DFT results

With LDA, we obtain for Hf-doped SrTiO3 perovskite (1 Hf replacing Ti per 8 f.u.) (stress-free, space group R3, pseudocubic axes a ≤ b ≤ c, single domain at 0 K and fixed strain) (remark: the same calculation in r2SCAN+rVV10 missed its lab check; the cell is polar, so this may be a frozen ferroelectric's response; omits the quantum motion that keeps real SrTiO3 non-polar) a minimum eigenvalue of the total (electronic + ionic) dielectric tensor of 117, a middle principal value of the diagonalised static permittivity tensor of 133 and a highest principal value of the static permittivity tensor of 133. Calculations on a bilayer of MoSSe (S-Mo-Se from the bottom) on MoSSe (Se-Mo-S from the bottom) sliding from AbA BcB to AbA CaC stacking (sites lettered from the bottom, anions in capitals) with HSE06-D3(BJ) on r²SCAN+rVV10 geometries (remark: not checked against measurements) yield an electrostatic potential step change (top − bottom, in vacuum) of 121.3 mV and a switchable vertical polarization in 2D (half the absolute difference in areal dipole density between the two states) of 0.537 pC/m. Calculations on germanium (Ge) (Fd-3m) (in compression along [110], other stresses relaxed) with RPBE (remark: not checked against measurements) yield an ideal compressive strength σc (first local maximum in true stress) of 16.7 GPa and an engineering compression strain ε_peak corresponding to the peak stress of 14 %. With HSE06 on r²SCAN geometries, we obtain for an In atom (neighbours O at 2.08, 2.08, 2.14, 2.23 and 2.24 Å; nearest metal Ga at 2.93 Å; 4.87 Å from the defect) at an O vacancy (charge +1; the missing O was bonded to 4 In; nearest metals In at 2.1 Å, In at 2.2 Å, In at 2.3 Å, In at 2.7 Å and Ga at 3.6 Å) in amorphous In-Ga-O with In:Ga = 2:1 (remark: a learned potential made the glass; this form is never the stable one in HSE06) a s-like net spin within the atom's PAW radius of 0.003 electrons, a l = 1 projected spin population in the atom's PAW augmentation sphere of 0.002 electrons and a d-orbital spin population in the atom's PAW sphere of 0.000 electrons. Calculations on the gas-phase dissociation NO⁻ → N + O⁻ with ωB97M-V//ωB97X-D3(BJ) (remark: not checked against measurements) yield a D(0 K) of 5.20 eV. Calculations on the reaction Mo(CH3C(CH2)(CH3)N)((CH3)3CN)(N(CH3)2)2* → Mo((CH3)3CN)(N(CH3)2)2* + CH3C(CH2)(CH3)N* on Si-terminated tetragonal MoSi2(112) with harmonic transition-state theory on rev-vdW-DF2 (remark: this method missed its lab check on barriers; the barrier may be far too high, as the path may not begin at the reactant's lowest pose) yield a lg(k_fwd/s⁻¹) at 200 °C of -3.6, a lg(k_fwd/s⁻¹) at 300 °C of -0.9 and a lg(k_fwd/s⁻¹) at 400 °C of 1.0. With r²SCAN+rVV10//rev-vdW-DF2, we obtain for the reaction Ru(acac)(CO)* → Ru(acac)* + CO* on Ru(10-11) (acac: acetylacetonate) (remark: the same calculation in rev-vdW-DF2 missed its lab check) an activation energy from the adsorbed reactant of 0.57 eV. Calculations on a single H adatom on Al(111) with transition-state theory on PBEsol with r²SCAN+rVV10's prefactor (remark: the same calculation in r2SCAN+rVV10 missed its lab check on barriers) yield a hopping rate per path in the easiest direction at 25 °C of 3e+10 s⁻¹, a hopping rate per path in the easiest direction at 100 °C of 1.1e+11 s⁻¹ and a hopping rate per path in the easiest direction at 250 °C of 5.3e+11 s⁻¹. With PBEsol (partly with r²SCAN force constants) + T-matrix and Boltzmann transport, we obtain for interstitial As in β-Si3N4 (P63/m) (charge +2, 1 unpaired electron, no free-carrier scattering, 1e20 defects/cm³, averaged over directions) (remark: the same calculation in r2SCAN missed its lab check on dopants that give free carriers; the defect's scattering is probably a little low; leaves out scattering by the defect's spin or reorientation; this method makes the pure crystal's conductivity far too high; rough, as an atom is too loosely held to be harmonic) a kL (T = 200 K) of 137 W/mK, a kL (T = 400 K) of 75.6 W/mK and a kL (T = 600 K) of 51.3 W/mK. With rev-vdW-DF2//r²SCAN+rVV10, we obtain for the reaction Ru(dmbd)(CO)3 → Ru(dmbd)(CO)2* + CO (Ru(dmbd)(CO)3 = tricarbonyl(2,3-dimethylbutadiene)ruthenium) on hydroxylated m-ZrO2(-111) surface (4.5 bridging OH/nm²) (1.33 nm² cell) (remark: not checked against measurements) a ΔEr for forming the adsorbed products from the non-interacting reactants of 0.54 eV, an overall reaction energy, separated reactants to separated products of 0.63 eV and an energy cost of desorbing the volatile by-product of 0.09 eV. Calculations on the reaction [CHO2]* + Hf(NMe2)4 → NMe2* + [CHO2]Hf(NMe2)3 (Hf(NMe2)4 = tetrakis(dimethylamido)hafnium) at a full inhibitor layer of HCOOH (bound by HCOOH + OH* → CHO2* + H2O; 4.1 per nm²), less one molecule per cell, on amorphous SiO2 with 4.1×10¹⁴ OH/cm² (1.45 nm² cell) with rev-vdW-DF2//r²SCAN+rVV10 (remark: not checked against measurements; one patch of a glass that a learned potential made; the slab has a lower form) yield a ΔEr for forming the adsorbed products from the non-interacting reactants of -1.46 eV and an overall reaction energy, separated reactants to separated products of -0.91 eV. Calculations on the fcc Cu(111) / Pmmn Cu3Al(100) junction (listed from the bottom up, matched at 4:1 surface cells, strained by up to 1.1%, close-packed rows parallel) with r2SCAN (remark: this method missed its lab check; an idealized interface) yield a work of adhesion between lower Cu and upper Cu3Al of 3.05 J/m^2. Calculations on an In atom (bonded to 5 O; to 4 O without the defect; 2.72 Å from the defect) at an O vacancy holding one H (charge -1; as H on metal; the missing O was bonded to 4 In; nearest metals In at 1.9 Å, In at 2.0 Å, In at 2.5 Å, In at 2.7 Å and Ga at 3.6 Å) in amorphous InGaZnO4 with a low mass density of 5.53 g cm⁻³ with LAK on r²SCAN geometries (remark: such values missed their lab check, which had only other elements; a learned potential made the glass; metals trap two of the electrons, and in HSE06 such forms are almost never as stable as charge +1; includes a lasting rearrangement of the glass; the sign means little, as η is near 1) yield a QCC C_Q for In-115 of 171 MHz. With RPBE//rev-vdW-DF2, we obtain for single-atom I adsorbate on the mixed N+Ti termination of TiN(100) (remark: the same calculation in rev-vdW-DF2 missed its lab check on binding energies) a harmonic free energy of adsorption at 10 Pa and 200 °C of -1.58 eV, a harmonic free energy of adsorption at 10 Pa and 300 °C of -1.38 eV and a harmonic free energy of adsorption at 10 Pa and 400 °C of -1.18 eV. With r2SCAN, we obtain for F on O's site in B-Ta2O5 (C2/c) (on the 8f site with 2 Ta neighbours at a mean 1.92 Å) a F–Ta nearest-neighbour bond length for charge 0 of 2.05 angstrom and a distance of the F atom from the lattice site, charge 0 of 0.09 angstrom. With ωB97M-V//ωB97X-D3(BJ), we obtain for the gas-phase dissociation C2F5CH=CH2 → CH2CHCF2 + CF3 (parent molecule: 3,3,4,4,4-pentafluoro-1-butene) (remark: not checked against measurements) a 0 K bond dissociation energy of 3.60 eV. Calculations on a bilayer heterojunction with a PtS2 top layer and a polar CuInP2S6 bottom layer (√3×√3 on 1×1 cells, rotated by 30°, the polar layer strained to fit, the polar layer's dipole away from PtS2, which lies on its side without the Cu) with HSE06-D3(BJ) on r²SCAN+rVV10 geometries (remark: not checked against measurements) yield an electric potential of the vacuum above relative to the vacuum below of -0.626 V. With HSE06 ΔSCF on r²SCAN+rVV10 geometries, we obtain for a Mo atom (in Cl4Mo; bonded to 4 Cl, and to 2 O of the surface) of the adsorbed product of the step O-H* + MoCl5 → O-MoCl4* + HCl on hydroxylated m-HfO2(-111) with terminal and bridging OH coverages of 2.3 and 2.3 nm⁻² (coverage 0.76 per nm²) (remark: not checked against measurements; the product may have lower forms; about the mean of a spin-split line; functionals disagree widely; less sure for a transition metal in a compound) a core-level Mo 3d5/2 binding-energy shift (relative to Mo bonded to 6 C in gaseous hexacarbonylmolybdenum) of 2.60 eV. With HSE06, we obtain for Zn on Al's site in YAG (Y3Al5O12) (Ia-3d) (on the 24d site with 4 O neighbours at a mean 1.77 Å, with the pure elements as reservoirs) (remark: not checked against measurements) a formation energy with the Fermi level at midgap of 4.55 eV, a preferred defect charge q with the electron chemical potential at mid-gap of -1 e, a formation energy at the VBM for charge state +3 of 5.06 eV, a formation energy at the VBM for charge state +2 of 5.20 eV and a formation energy at the VBM for charge state -1 of 7.69 eV. Calculations on the gas-phase dissociative electron attachment e⁻ + GaS → Ga + S⁻ with PBE0-D3(BJ)//ωB97X-D3(BJ) (remark: not checked against measurements) yield a thermochemical threshold at 0 K of 1.54 eV. With ωB97X-D3(BJ), we obtain for gaseous SiH(OSiH3)⁻ (doublet, anion of: hydrido(siloxo)silicon) a charge of the central silicon atom in the Hirshfeld scheme of -0.37 e, a q_Hirshfeld(terminal H on central Si) of -0.16 e, a Hirshfeld charge on the siloxo ligand of -0.47 e, a Hirshfeld spin population on the central Si atom of 0.85, a Hirshfeld spin density on the terminal H of the central Si atom of 0.04 and a Hirshfeld spin population on the siloxo ligand of 0.11. With LC-ωPBE-D3(BJ)/SMD//B3LYP-D4, we obtain for dimer opening by HF2⁻ in water at the Si-Si bond of SiH-Si (silicon cluster model: Si9 cage from Si(100), H-terminated) (3 further explicit waters, etchant at 1 mol/L, associative path) (remark: this method missed its lab check) an activation free energy at 25 °C (largest rise from the reactants or any earlier minimum) of 96.7 kJ/mol and a log10 k (Eyring, per bond, k in s⁻¹, 25 °C, 1 M etchant) of -4.1. Calculations on Au migration by the interstitial mechanism in bixbyite In2O3 (Ia-3) (path: the lowest for long-range travel, charge +1) with r2SCAN (remark: not checked against measurements) yield a ΔP_min, lowest principal value of the transition-state elastic dipole tensor less the orientational average of the ground-state one (P > 0 for expansion) of -2.1 eV, a middle principal value of the elastic dipole difference between the transition state and the orientational average of the ground state, positive for expansion of 5.1 eV and a largest principal value of the saddle-point elastic dipole tensor relative to the orientationally averaged ground-state dipole tensor (positive for lattice expansion) of 11.1 eV. With r²SCAN+rVV10, we obtain for cation-anion co-doped m-ZrO2 (P21/c), La on 6.25% of cation sites, H on 3.12% of anion sites (stress-free, one quasi-random Zr30La2O62H2 cell) a CN_eff(La) of 6.6, a mean bond length around La of 2.340 angstrom, a CN_eff(Zr) of 6.7, a mean bond length around Zr of 2.142 angstrom, a CN_eff(O) of 3.4 and a mean bond length around O of 2.150 angstrom.